Computed values

monoclinic Ga2InP2Sb in Cm, (010) face, 8.2 Å thick film / PET-OMAD-S (machine-learned potential) / surface energy σ: 0.63 J/m^2
orthorhombic NbK3O2S2 in Fmm2 / LDA (remark: doubtful: it includes the strain energy of another functional's geometry) / ΔE_f: -1.90 eV per atom
orthorhombic In2ScN3 in Immm, Hg at the In position, 1 out of 10 / r2SCAN+SOC / calculated maximum bandgap in the neighbourhood of the Fermi energy: 0.939 eV / calculated E_LUMO − E_HOMO: 0.000 eV
B11 AuTi, (100) face, 6.6 Å thick film / PBEsol / D(E) averaged from about 0.2 eV below to about 0.2 eV above E_F: 1.209 states/eV per atom
monoclinic Sn2Au2Sr in P2_1/m, (010) face, 9.2 Å thick film / HSEsol / calculated electronic band gap: 0.00 eV
HgZn7S4Te4 in P3m1, neutral Cu interstitial, 48-atom cell, from the pure elements / r2SCAN+D3(BJ)-ATM / formation energy E_f: 1.20 eV
trigonal In2SeS in P3m1, Te at the Se position (site 2 of 3), 1 out of 9 / rVV10 / substitution energy: 0.53 eV
orthorhombic W3Ta in Immm / MACE-MPA-0 (machine-learned potential) / bulk modulus K: 345 GPa
tetragonal TaSi2C3 in I-4m2, (100) face, 9.5 Å thick film / r2SCAN / mean NN distance: 1.896 Å / extent of the slab's atomic coordinates along the surface normal: 8.320 Å / minimum nearest-neighbour distance: 1.787 Å
MnGeTe3 in R-3, sheet, 1 layer / r2SCAN (remark: doubtful: it includes the strain energy of another functional's geometry) / ΔE_f: -0.25 eV per atom
Mn2CoGe in F-43m, Au substituting for Co, 1 in 8 / r2SCAN (remark: doubtful: the cells may be in different spin or electronic states, so their differences needn't come from the stated change) / substitution energy: -0.23 eV
monoclinic SnNiAuIn in C2/m / MACE-MPA-0 (machine-learned potential) / bulk modulus K: 84 GPa
YV6Sn6 in P6/mmm, Bi substituting for Sn (6-fold site), 1 in 18 / r2SCAN / substitution energy: 0.75 eV
Ta3Nb2VAs3P3 in C2 / PBEsol / bulk modulus K: 192 GPa
Rb2VSe5 in C2, (001) surface, 14.8 Å film / PBEsol (remark: not the ground state) / D(E) averaged from about 0.2 eV below to about 0.2 eV above E_F: 0.286 states/eV per atom / maximum spin magnetic moment on a single atom: 0.000 Bohr magnetons
monoclinic TaLaSr2O6 in P2_1/c, neutral Ta-on-La antisite defect, 40-atom simulation cell / r2SCAN (remark: doubtful: the moment doesn't fit the electron count, so bands are partly filled on this k-mesh) / calculated maximum bandgap in the neighbourhood of the Fermi energy: 3.303 eV / calculated E_LUMO − E_HOMO: 0.000 eV